[r2SCAN+rVV10 with dielectric-dependent hybrid r2SCAN band edges] F-43m ZnS(110) on I-42d CuGaSe2(110) (remark: this method missed its lab check): CBO (ZnS − CuGaSe2) = 1.03 eV